Computed values

## the aqueous cleavage of the Si-O bond of Si(OH)F2-OSiH3 (a cluster model of SiO2) by H3PO4, no further explicit waters, etchant at 1 mol/L, associative path
ωB97M-V/SMD//B3LYP-D4 results
remark: this method missed its lab check
gas-phase electronic contribution to the activation free energy at 25 °C: -14.4 kJ/mol
implicit solvation contribution to the free energy barrier at 25 °C: 16.8 kJ/mol
ΔZPE‡ at 25 °C: -0.9 kJ/mol
thermal enthalpy component of the free energy barrier at 25 °C: -2.2 kJ/mol
−TΔS contribution to ΔG‡ at 25 °C: 55.0 kJ/mol

## InAs [F-43m], (111) biaxial tension, equal in-plane strains, zero out-of-plane normal stress
DFT (r2SCAN) results
E_strain at 12% biaxial strain: 236.2 meV per atom
E_strain at 14% biaxial strain: 305.3 meV per atom
E_strain at 16% biaxial strain: 378.5 meV per atom
E_strain at 18% biaxial strain: 454.6 meV per atom
E_strain at 20% biaxial strain: 532.7 meV per atom
E_strain at 22% biaxial strain: 611.7 meV per atom

## Ti(CH3)Cl3* + AlH2* → Ti(CH3)Cl2* + AlH2Cl* on Al3Ti(110) (Al termination)
r2SCAN+rVV10//rev-vdW-DF2 results
remark: this method puts whole depositions too far uphill; may include the slab's own magnetism
reaction energy with each species adsorbed separately: -0.07 eV

## reaction Rh(EtCp)(cod)* → Rh(cyclo[CH2CH2CHCHCH2CHCHCH])(EtCp)* + H* on Rh(111) precovered with 7.6 O per nm², 1.57 nm² cell, cod: 1,5-cyclooctadiene
RPBE//rev-vdW-DF2 results
remark: includes a transfer of charge that depends on the cell, and is probably overstated; the layer has a lower arrangement that the search missed; the layer rearranges into a higher form than its reference, and a lower one may exist; the search may have missed a lower arrangement of the layer; the reactant is unbound in this method, so this means little
forward barrier Ea,fwd, referenced to the adsorbed reactant: 1.66 eV

## (-111) facet of monoclinic HfO2 hydroxylated to 2.3 terminal and 2.3 bridging OH sites per nm², band of the O-H stretch of OH bonded to Hf (one mode per cell) at the reacting site before the step O-H* + SiCl4 → O-SiCl3* + HCl, computational cell 1.3 nm² in area
r2SCAN+rVV10 results
remark: not checked against measurements
infrared intensity I⊥ (per cell, field perpendicular to the surface plane): 13 km/mol

## β-Si3N4(0001) terminated with 6.0 NH2 and 6.0 NH groups per nm², reaction N-H* + Sn(iPr)(NMe2)3 → N-Sn(iPr)(NMe2)2* + HNMe2 (first ligand exchange), simulation box cross-sectional area: 1.50 nm2
HSE06-D3(BJ)//r2SCAN+rVV10 results
calculated pre-reaction bandgap of the thin slab with surface states included: 4.14 eV
highest occupied orbital energy E_HOMO of the unreacted slab (vacuum level at zero): -4.86 eV
E_LUMO of the slab vs. vacuum (before the step): -0.73 eV
calculated band gap of the thin slab at the transition state (surface states included): 3.84 eV
calculated post-reaction bandgap of the thin slab with surface states included and any volatile product desorbed: 4.10 eV
highest occupied level of the slab relative to the vacuum level after the reaction and removal of any gaseous product: -4.94 eV

## α-cristobalite SiO2(101) with 4.9 single silanols per nm², band of the O-H stretch of weakly hydrogen-bonded OH bonded to Si (the lower in wavenumber of 2 such; one mode per cell) at the reacting site after the step O-MoOCl3* + H → O-MoOCl2* + HCl (earlier: MoOCl4 binds at O-H and loses Cl as HCl), 1.6 nm² cell
r2SCAN+rVV10 results
remark: not checked against measurements; the product may have lower forms
infrared intensity I⊥ (per cell, field perpendicular to the surface plane): 94 km/mol

## clean AlN(10-10), ordered monolayer of the carboxylic acid C7H6O2 (R-COOH → RCOO* + H*, R = phenyl, H* on a surface anion), molecules packed at 2.59 per nm², 2 to a cell
rev-vdW-DF2 results
remark: not checked against measurements
reaction energy per molecule relative to the uncoated surface and gas-phase molecules (negative = favorable): -4.79 eV
reaction energy per unit area relative to the uncoated surface and gas-phase molecules (negative = favorable): -12.4 eV/nm²

## bare Si0.5Ge0.5(100) slab with surface dimers buckled in a p(2 × 2) pattern, Hf atom (bonded to 3 N and 5 C, and to Ge of the surface) of intact adsorbed HfCp(NMe2)3, surface concentration Γ = 0.82 nm⁻²
r2SCAN ΔSCF on r2SCAN+rVV10 geometries results
remark: its lab check passed, but had no case like this; one random arrangement of the alloy; partly dissociated, with a bond stretched by over 18%; its calibration, in a metal, may not carry over; at best metastable, as a reacted form is lower; less sure for a transition metal in a compound
Hf 4f7/2 binding energy (referenced to the vacuum level of the adsorbate-free surface, calibrated to one measured line): 20.82 eV

## Si(111), with one H on each top Si atom, C atom (in C2H2F3O2; bonded to H, 2 O and C) of reacted CF3COOH (turned into C2H2F3O2 (with H from the slab, on Si)), coverage 0.87 per nm²
PBEsol ΔSCF on r2SCAN+rVV10 geometries results
remark: not checked against measurements; other products may be lower
ΔEB(C 1s) relative to C coordinated by 2 O and one C in CF3COOH gas: -3.14 eV

## amorphous In-Zn-O with In:Zn = 5:1, O atom (bonded to 3 In and 1 Zn; 2.89 Å from the defect) at interstitial H (charge +1; as a hydroxyl; nearest metals Zn at 2.5 Å, Zn at 2.5 Å, In at 2.7 Å, In at 2.7 Å and In at 2.8 Å)
HSE06 on r2SCAN geometries results
remark: such values missed their lab check; a learned potential made the glass
C_Q(¹⁷O): -1.66 MHz

## θ-TaN(0001), with a full layer of NH in the places of the next N, reaction N-H* + Ta(NtBu)(NEtMe)3 → N-Ta(NtBu)(NEtMe)2* + HNEtMe (first ligand exchange), 0.89 nm² cell
RPBE//r2SCAN+rVV10 results
remark: not checked against measurements; its electronic state is in doubt
energy of adsorption before reaction, with negative values for bound states: 0.87 eV
E(separated products) − E(separated reactants): 1.89 eV
reaction energy from separated reactants to separated products, best site found: 0.91 eV
energy change from separated reactants to products still adsorbed on the surface: 3.34 eV

## 4H-SiC [P6_3mc], N(i)–Ti(Si) center, most stable configuration of each charge state
DFT (r2SCAN) results
remark: not checked against measurements
V_rel (q = 0): 15.0 Å³
slope of the defect formation energy versus biaxial strain in the (001) plane (tensile positive) for charge state 0: -537 meV/%
strain sensitivity of the defect formation energy under [100] uniaxial tensile stress, signed minimum over orientations (q = 0): -272 meV/%
rate of change of the formation energy with uniaxial-stress tensile strain along [100], q = 0, highest value over orientations: -101 meV/%

## Ru(10-10) with 1.1 O/nm² on the terrace, etch step *Ru + *O → RuO(g) (the Ru is an adatom, and takes O from the terrace), periodic surface cell, 0.92 nm² in area
r2SCAN+rVV10 results
remark: not checked against measurements; its electronic state is in doubt; r2SCAN+rVV10's magnetism here may be an artefact; the open-shell product is less sure
Ea,overall (largest rise from any state to a later one, incl. desorption): 6.18 eV

## sapphire (Al2O3), Mo(Al) center, spin-polarized, total moment 3 μB at charge state 0 and 2 μB at charge state -1
hybrid DFT (HSE06) results
remark: the carrier changes its orbital on the way; from an extrapolated curve; such barriers missed their lab check, and real ones can be far lower
classical activation energy for electron capture at charge 0, from the CC diagram: 0.02 eV

## zinc blende AlN with C on 4.17% of the anion sites and O on 4.17% of the anion sites, stress-free, Al48C2N44O2 cell
r2SCAN+rVV10 results
O effective coordination number: 3.9
mean bond length of oxygen atoms: 1.950 Å

## Si(OH)2F-CH2SiH3 Si-C bond oxidation by the anion HO2⁻ in aqueous solution, cluster model of SiC or SiCO, reactants plus 3 explicit H2O, etchant conc. 1 M, multistep oxidative route
LC-ωPBE-D3(BJ)/SMD//B3LYP-D4 results
remark: this method missed its lab check
complexation free energy at 25 °C (reactant complex minus separated reactants): -15.9 kJ/mol
Gibbs free energy of the first transition state (Si-O bond formation) relative to the separated reactants at 25 °C: 21.0 kJ/mol
ΔG of the adduct intermediate with respect to the separate reactants at 25 °C: -3.4 kJ/mol
Gibbs energy of the second transition state relative to the separated reactants, C–O forms, Si–C breaks, O–O breaks and H transfer, 25 °C: 143.4 kJ/mol
product-complex free energy at 25 °C, referenced to the free reactants: -317.8 kJ/mol

## ZnInGaO4 [R3m], Hf on Ga's site, ordered model, charge +1, no free-carrier scattering, 1e20 defects/cm³, 300 K, relaxation-time approximation
r2SCAN + T-matrix and Boltzmann transport results
remark: this method missed its lab check on dopants that give free carriers; the defect's scattering is probably a little low; the real, disordered material conducts heat much less well
Λph at 50% cumulative κph: 200 nm

## (111) surface of iridium with 25% of its fcc hollows occupied by oxygen in a 2×2 superstructure, surface Ir atom (bonded to 9 Ir, and to Cl of the adsorbate; 1.2 Å below the adsorbate-free surface's top heavy atom; one of 2 alike) beside intact adsorbed InCl3, surface concentration Γ = 0.98 nm⁻²
r2SCAN on r2SCAN+rVV10 geometries results
remark: partly dissociated, with a bond stretched by over 18%
Bader charge on Ir in the ground state: 0.12 e
Q_Bader of Ir (final state, incl. core-hole charge): -0.06 e

## amorphous In-Zn-O with In:Zn = 1:5, O atom (bonded to 2 In and 2 Zn; 3.68 Å from the defect) at an O vacancy holding one H (charge -1; as H on metal; the missing O was bonded to 1 In and 3 Zn; nearest metals Zn at 1.9 Å, Zn at 2.0 Å, Zn at 2.1 Å, In at 2.6 Å and Zn at 3.1 Å)
HSE06 on r2SCAN geometries results
remark: such values missed their lab check; a learned potential made the glass; metals trap two of the electrons, and in HSE06 such forms are almost never as stable as charge +1
C_Q(¹⁷O): -1.99 MHz

## an O vacancy holding one H in amorphous In-Si oxide (In:Si = 5:1), mean over sites
DD-PBE0 + transition-state theory with r2SCAN prefactors results
remark: a learned potential made the glass; not checked against measurements; in r2SCAN it would probably ionise first at some sites
log10 of the hop rate (s⁻¹) for the lowest-barrier H jump between metal atoms, charge state +1, 100 °C: -5.1
log10 of the hop rate (s⁻¹) for the lowest-barrier H jump between metal atoms, charge state +1, 250 °C: 0.1
log10 of the hop rate (s⁻¹) for the lowest-barrier H jump between metal atoms, charge state +1, 400 °C: 3.1

## cubic Sc2O3 [Ia-3], P(O) center
DD-RSH-CAM results
remark: a further charge may be stable; this method missed its lab check
highest thermodynamically stable charge state: 7 e

## MoCl5 adsorbed on chlorinated rutile TiO2(110), with 2.6 terminal Cl and 2.6 bridging Cl per nm², coverage 0.87 per nm², intact
ωB97M-V//r2SCAN+rVV10 results
remark: not checked against measurements; depends on the slab's thickness
ΔE_ads (negative means binding): -1.13 eV

## amorphous In-Ga-Zn oxide (In:Ga:Zn = 1:4:1), O atom (bonded to 2 Ga and 1 Zn at 1.83 to 1.98 Å), defect-free, quenched sample 8
DFT (r2SCAN) results
remark: such values missed their lab check; a learned potential made the glass
C_Q(¹⁷O): 5.34 MHz
ηQ: 0.83

## organosilicate glass (SiCOH) with one methyl group to three Si
r2SCAN+rVV10 results
remark: the glass is a bond-switching model
ρm: 1.79 g/cc

## CdTe [F-43m], (110)[1-10] shear loading, all other σij = 0
DFT (r2SCAN) results
remark: past the first instability in r2SCAN
Cd-Te bond length (most elongated bond of this type) under a shear strain of 49%: 2.893 Å
Cd-Te bond length (most elongated bond of this type) under a shear strain of 52.5%: 2.908 Å
Cd-Te bond length (most elongated bond of this type) under a shear strain of 56%: 2.926 Å
Cd-Te bond length (most elongated bond of this type) under a shear strain of 59.5%: 2.948 Å
Cd-Te bond length (most elongated bond of this type) under a shear strain of 61.3%: 2.959 Å
Cd-Te bond length (most elongated bond of this type) under a shear strain of 63%: 2.971 Å

## an extra Re atom in amorphous Ni55W45, relaxed from the largest voids, mean over sites
DFT (r2SCAN) results
remark: not checked against measurements; a learned potential made the glass; other atoms move most in some hops
insertion energy at the transition state of the easiest hop, with respect to bulk Re: 2.81 eV

## heterostructure of SiO2 on 4H-SiC with (11-20) substrate orientation, O atom (bonded to 1 C at 1.48 Å and 1 Si at 1.70 Å with an angle of 119°; 2.6 Å from the defect's centre; 0.9 Å into the amorphous SiO2 from the interface) at an O vacancy (charge 0; 3.1 Å into the amorphous SiO2 from the interface) in a stack
r2SCAN ΔSCF on HSE06 geometries results
remark: atoms' shifts narrowly missed their lab check; one small model of the interface
O 1s core-electron binding energy shift (ΔCEBE), zeroed at the interior average of the amorphous SiO2 film without the defect: -0.89 eV

## antiferrodistortive SrTiO3, Ir(Ti) center, spin-polarized, total moment 1 μB at charge state 0 and 0 μB at charge state -1
DFT (r2SCAN) results
remark: depends on the cell's size; may include a distortion of the host itself; such values missed their lab check
Franck–Condon relaxation energy in charge state 0 after a vertical transition from charge state -1: 0.65 eV
mean number of phonons emitted (Huang–Rhys factor) on relaxing in charge state 0 from the charge -1 geometry: 13
effective vibrational quantum ħΩ at charge 0 along the generalized coordinate Q between charge states 0 and -1: 37 meV
Franck–Condon relaxation energy in charge state -1 after a vertical transition from charge state 0: 0.66 eV
mean number of phonons emitted (Huang–Rhys factor) on relaxing in charge state -1 from the charge 0 geometry: 13
effective vibrational quantum ħΩ at charge -1 along the generalized coordinate Q between charge states 0 and -1: 38 meV

## Nb [Im-3m], substitutional Pd on the Nb site at the 1/2⟨111⟩ edge dislocation, dislocation with b = 1/2⟨111⟩ lying along ⟨112⟩ in the (110) slip plane, defect–image distance 8.0 Å along the line
RPBE on PBEsol geometries results
remark: the same calculation in r2SCAN missed its lab check in other metals
Eb to the dislocation, positive if attractive: 0.16 eV

## gaseous Sc(OH)(OiPr)2, name: hydroxodiisopropoxoscandium
ωB97X-D3(BJ) results
shortest center-to-ligand Sc-O distance: 1.872 Å
maximum centre-to-ligand Sc–O distance: 1.888 Å
θ_min(O–Sc–O): 118 degrees
widest angle at scandium between two Sc–O bonds: 121 degrees

## O vacancy in the interfacial region between HfO2 and the In-terminated InP(001) substrate, 0.3 Å into the amorphous HfO2 from interface 1, the upper cation-terminated (001) face of InP against HfO2, at a site bonded to 1 Hf + 2 In
HISS results
remark: one site in one model; shallow levels aren't counted; includes a wider rearrangement of the stack; a lower structure may be missing
charge state with minimum formation energy at the InP VBM: 2 e
stable charge state for the Fermi level at the InP conduction band minimum: 0.00 e